DFT results

Q: What does PBEsol ΔSCF on HSE06 geometries give for an N atom (bonded to 3 Si at 1.67 to 1.78 Å; 2.8 Å from the defect's centre; 6.5 Å into the amorphous Si3N4 from the interface) at an N vacancy (charge +1; 4.6 Å into the amorphous Si3N4 from the interface) in a stack of SiO2 on Si3N4 (remark: atoms' shifts narrowly missed their lab check; one small model of the interface)?
A: The core-level shift (CLS) of N 1s from its mean binding energy inside the pristine (defect-free) amorphous Si3N4 is -0.72 eV, the nitrogen 1s chemical shift excluding final-state screening, referred to the average photoemission line inside the amorphous Si3N4 film without the defect is -0.77 eV and the final-state contribution to the N 1s core-level shift relative to the mean line inside defect-free amorphous Si3N4 is 0.05 eV.

Q: What does RPBE ΔSCF on r2SCAN+rVV10 geometries give for an N atom (bonded to 2 C and Zr, and to Al of the surface; one of 2 alike) of intact adsorbed Zr(NMe2)4 on NiAl(110) (clean surface) (surface coverage 1.08 nm⁻²) (remark: not checked against measurements)?
A: The N 1s core-electron binding energy shift ΔCEBE relative to N with 2 C and Zr as bonded neighbours in Zr(NMe2)4 vapour, after adding the work function of the surface without the adsorbate is -0.05 eV.

Task: estimate the HSE06 ΔSCF on r2SCAN+rVV10 geometries result for an N atom (in C7H12HfNO2; bonded to 2 C and Hf; accepting an H bond from O) of the adsorbed product of the step O-Hf(C5H5)(NMe2)2* + H2O2 → O-Hf(C5H5)(NMe2)(OOH)* + HNMe2 (earlier: HfCp(NMe2)3 binds at O-H and loses NMe2 as HNMe2) on OH-terminated α-cristobalite SiO2(101) bearing 4.9 single Si–OH groups per square nanometer (surface coverage 0.61 nm⁻²) (remark: not checked against measurements; the product may have lower forms).
Answer: ΔEB(N 1s) relative to N bound to one Hf and 2 C in gaseous (C5H5)Hf[N(CH3)2]3 0.29 eV

Task: estimate the r2SCAN ΔSCF on r2SCAN+rVV10 geometries result for an N atom (bonded to 3 F, and to Ti of the surface) of intact adsorbed NF3 on TiN(100) (clean surface) (surface coverage 0.86 nm⁻²) (remark: not checked against measurements; at best metastable, as a reacted form is lower).
Answer: ΔBE(N 1s) vs. N bonded to 3 F in gas-phase NF3, after adding the work function Φ of the adsorbate-free surface -6.35 eV, initial-state N 1s binding energy shift (vs. N bound to 3 F in gaseous NF3, work function of the adsorbate-free surface added) 0.31 eV and core-hole relaxation component of the nitrogen 1s binding energy shift relative to N bonded to 3 F in an isolated NF3 molecule, vacuum-aligned by adding the work function of the adsorbate-free slab -6.66 eV

Q: What does PBEsol ΔSCF on r2SCAN geometries give for a nitrogen–hydrogen defect pair (N_O–H_i) in m-HfO2 (charge 0, on the O site with 3 Hf at 2.04 to 2.14 Å, atom: N with 1 H at 1.03 Å, 3 Hf at 2.11 to 2.19 Å and 2 O at 2.58 to 2.63 Å, part of the defect) (remark: such values missed their lab check)?
A: The N 1s BE shift referenced to the nitrogen-on-oxygen defect with charge -1 is 0.98 eV.

Q: What does PBEsol ΔSCF on r2SCAN geometries give for antisite nitrogen on the gallium sublattice (N_Ga) in wurtzite GaN (space group P63mc) (charge 0, atom: N with 3 Ga at 1.84 Å, 2.7 Å from the defect) (remark: such values missed their lab check)?
A: The N 1s core-level shift relative to the perfect crystal is -1.65 eV.

Task: estimate the r2SCAN ΔSCF on r2SCAN+rVV10 geometries result for an N atom (in C5H9N2, which has no bond to the surface; bonded to 3 C; one of 2 alike) of reacted 1,3-dimethylimidazol-2-ylidene (turned into C5H9N2 (with H from the slab, with no bond to the surface)) on (2×1)-reconstructed Si(100) surface with one Si–OH and one Si–H per dimer, all Si–OH on the same side of the row (surface coverage 0.85 nm⁻²) (remark: not checked against measurements; other products may be lower; less sure, as electrons probably drifted into a level that the hole pulls down).
Answer: core-level N 1s binding-energy shift (relative to N bonded to 3 C in gaseous IMe) 1.01 eV and final-state (screening) part of the N 1s shift (relative to N bonded to 3 C in gaseous IMe) -1.29 eV

Task: estimate the r2SCAN ΔSCF result for a hydrogen–hydrogen defect pair (H_i–H_i) in h-BN (at the measured lattice, charge 0, atom: N with 3 B at 1.45 Å, 2.4 Å from the defect) (remark: such values missed their lab check).
Answer: N 1s core-level shift relative to the perfect crystal -0.05 eV, initial-state contribution to the N 1s core-level shift relative to the perfect crystal -0.03 eV and final-state contribution to the N 1s core-level shift relative to the perfect crystal -0.02 eV

Q: What does HSE06 ΔSCF on r2SCAN geometries give for a germanium–nitrogen defect pair (Ge_C–N_C) in diamond (C) (charge -1, atom: N with 2 C at 1.38 Å and 1 Ge at 1.71 Å, part of the defect) (remark: such values missed their lab check)?
A: The N 1s BE shift referenced to the nitrogen-on-carbon defect with charge +1 is -6.82 eV.

Q: What does HSE06 ΔSCF on r2SCAN+rVV10 geometries give for an N atom (in C3H9AlNO; bonded to 2 H and Al; accepting an H bond from N, donating an H bond to N) of the adsorbed product of the step N-AlMe(OiPr)* + NH3 → N-Al(NH2)(OiPr)* + CH4 (earlier: AlMe2(OiPr) monomer binds at N-H and loses Me as CH4) on AlN(10-10) slab with each top Al terminated by a single NH2 and each top N by a single H (surface coverage 1.08 nm⁻²) (remark: not checked against measurements; the product may have lower forms)?
A: The N 1s core-level shift with respect to N bound to 3 H atoms in gaseous NH3 is -3.67 eV.

Q: What does r2SCAN ΔSCF give for a nitrogen–silicon defect pair (N_O–Si_Hf) in ordered Hf0.5Zr0.5O2 (space group Pc) (polar orthorhombic phase, Hf and Zr in alternate (001) planes, charge -1, on the O site with 2 Hf at 2.12 to 2.24 Å and 2 Zr at 2.15 to 2.26 Å, atom: N with 1 Si at 1.67 Å, 2 Zr at 2.21 to 2.27 Å and 1 Hf at 2.23 Å, part of the defect) (remark: such values missed their lab check)?
A: The N 1s BE shift referenced to the nitrogen-on-oxygen defect with charge -1 is 0.78 eV, the initial-state N 1s binding-energy shift with respect to the N_O defect with charge -1 is 0.49 eV and the core-hole screening contribution to the N 1s binding-energy shift with respect to substitutional N_O with charge -1 is 0.29 eV.

Q: What does PBEsol ΔSCF on r2SCAN+rVV10 geometries give for an N atom (in C4H12HfN2; bonded to 2 C and Hf; one of 2 alike) of the adsorbed product of the step N-H* + N-Hf(NMe2)3* → (N)2Hf(NMe2)2* + HNMe2 (earlier: Hf(NMe2)4 binds at N-H and loses NMe2 as HNMe2) on β-Si3N4 (0001) with surface densities of 6.0 nm⁻² for NH2 and 6.0 nm⁻² for NH (surface coverage 0.67 nm⁻²) (remark: not checked against measurements; the product may have lower forms)?
A: The N 1s XPS peak shift in binding energy, with N bonded to 2 C and one Hf in vapor-phase Hf(NMe2)4 set to zero is -1.33 eV.